DFT results

Compound & Symmetry & System & Theory & Remark & Result \\
\hline
hafnium orthosilicate & I4$_1$/amd & aluminum–phosphorus defect pair (Al$_{Si}$–P$_{Si}$), charge +1, spin 1/2, about Cs symmetry, nucleus: O with 1 Si at 1.63 Å and 2 Hf at 2.12 to 2.27 Å, 2.81 Å from the atom with the most spin, mean of 2 alike & r2SCAN on HSE06 geometries & - & C$_Q$(¹⁷O) -2.44 MHz; Voronoi spin population of the atom 0.027 electrons \\
α-aluminum oxide & - & chlorine–germanium defect pair (Cl$_{O}$–Ge$_{Al}$), charge +1, spin 1/2, about C1 symmetry, nucleus: O with 3 Al at 1.85 to 2.01 Å and 1 Ge at 2.18 Å, 2.18 Å from the atom with the most spin & HSE06 & this charge is never the stable one; the sign means little, as η is near 1 & C$_Q$(¹⁷O) -1.91 MHz; quadrupole asymmetry parameter 0.96 \\
ferroelectric orthorhombic hafnia & - & strontium–strontium defect pair (Sr$_{Hf}$–Sr$_{Hf}$), charge 0, spin 1, about C1 symmetry, nucleus: O with 3 Hf at 2.12 to 2.22 Å and 1 O at 2.23 Å, 5.15 Å from the atom with the most spin & r2SCAN on HSE06 geometries & the electron may be partly the host's own & C$_Q$(¹⁷O) -5.67 MHz; Voronoi spin population of the atom 0.437 electrons \\
bixbyite yttria & - & germanium–nitrogen defect pair (Ge$_{Y}$–N$_{O}$), charge +3, spin 1/2, on the Y site with 6 O at a mean 2.28 Å, about C1 symmetry, nucleus: O with 1 N at 1.35 Å and 3 Y at 2.42 to 2.69 Å, 1.35 Å from the atom with the most spin & r2SCAN on HSE06 geometries & - & C$_Q$(¹⁷O) -11.7 MHz; Voronoi spin population of the atom 0.231 electrons \\
rutile GeO2 & P42/mnm & F on O's site next to a vacancy of O, charge 0, spin 1/2, about C2v symmetry, nucleus: O with 3 Ge at 1.84 to 1.99 Å, 1.99 Å from the atom with the most spin, mean of 4 alike & r2SCAN on HSE06 geometries & - & C$_Q$(¹⁷O) 7.36 MHz; Voronoi spin population of the atom 0.048 electrons \\
α-quartz silicon dioxide & P3$_2$21 & boron–sodium defect pair (B$_{Si}$–Na$_{i}$), charge -1, spin 1/2, about C1 symmetry, nucleus: O with 2 Si at 1.60 to 1.72 Å and 1 Na at 2.16 Å, 1.72 Å from the atom with the most spin & r2SCAN on HSE06 geometries & this charge is never the stable one & C$_Q$(¹⁷O) -5.45 MHz; Voronoi spin population of the atom 0.011 electrons \\
HZO & Pc & tungsten–oxygen defect pair (W$_{Hf}$–O$_{i}$), polar orthorhombic phase, Hf and Zr in alternate (001) planes, charge +1, spin 1/2, about C1 symmetry, nucleus: O with 1 W at 1.91 Å, 1 O at 1.97 Å, 1 Hf at 2.18 Å and 1 Zr at 2.46 Å, part of the defect, 1.97 Å from the atom with the most spin & DD-PBE0 on HSE06 geometries & this charge is never the stable one; the sign means little, as η is near 1 & C$_Q$(¹⁷O) 4.25 MHz \\
bixbyite indium(III) oxide & - & aluminum–nitrogen defect pair (Al$_{In}$–N$_{O}$), charge 0, spin 1/2, on the In site with 6 O at a mean 2.18 Å, about C1 symmetry, nucleus: O with 4 In at 2.16 to 2.24 Å, 2.97 Å from the atom with the most spin & r2SCAN on HSE06 geometries & - & C$_Q$(¹⁷O) 2.08 MHz; Voronoi spin population of the atom 0.024 electrons \\
β-gallium(III) oxide & - & beryllium–hafnium defect pair (Be$_{Ga}$–Hf$_{Ga}$), charge +1, spin 1/2, on the Ga site with 4 O at a mean 1.84 Å and the Ga site with 6 O at a mean 2.00 Å, about C1 symmetry, nucleus: O with 1 Be at 1.87 Å and 2 Ga at 2.11 Å, with the most spin & r2SCAN on HSE06 geometries & - & C$_Q$(¹⁷O) -12.7 MHz; Voronoi spin population of the atom 0.838 electrons \\
zircon-type ZrSiO$_4$ & - & fluorine–phosphorus defect pair (F$_{O}$–P$_{Si}$), charge -1, spin 1/2, about C1 symmetry, nucleus: O with 1 Si at 1.62 Å and 2 Zr at 2.12 to 2.33 Å, 2.33 Å from the atom with the most spin & r2SCAN on HSE06 geometries & this charge is never the stable one & C$_Q$(¹⁷O) -2.74 MHz; Voronoi spin population of the atom 0.011 electrons \\
monoclinic zirconium dioxide & - & lanthanum at the zirconium position, charge +2, spin 3/2, about C1 symmetry, nucleus: O with 1 O at 2.10 Å and 4 Zr at 2.22 to 2.45 Å, 8.09 Å from the atom with the most spin & r2SCAN on HSE06 geometries & a lower, rearranged state exists & C$_Q$(¹⁷O) -6.69 MHz; Voronoi spin population of the atom 0.430 electrons \\
sinoite (disilicon dinitride oxide) & - & aluminum–oxygen defect pair (Al$_{Si}$–O$_{N}$), charge -1, spin 1/2, about C1 symmetry, nucleus: O with 2 Si at 1.62 to 1.63 Å, 1.62 Å from the atom with the most spin & r2SCAN on HSE06 geometries & this charge is never the stable one & C$_Q$(¹⁷O) -4.30 MHz; Voronoi spin population of the atom 0.088 electrons \\
magnesia & - & hafnium at the magnesium position, charge 0, spin 1, about C2h symmetry, nucleus: O with 6 Mg at 2.10 to 2.11 Å, 3.64 Å from the atom with the most spin, mean of 4 alike & r2SCAN on HSE06 geometries & - & C$_Q$(¹⁷O) 0.19 MHz; Voronoi spin population of the atom 0.010 electrons \\